DFT results

V_O near the interface of orthorhombic Hf0.5Zr0.5O2 with its (100) face on amorphous SiO2, 5.7 Å deep in the a-SiO2 layer measured from interface 1, bonded to 2 Si by HISS (remark: one site in one model; shallow levels aren't counted; includes a wider rearrangement of the stack) => stable charge with the Fermi level at the VBM of orthorhombic Hf0.5Zr0.5O2 2 e, stable charge with the Fermi level at the CBM of orthorhombic Hf0.5Zr0.5O2 0.00 e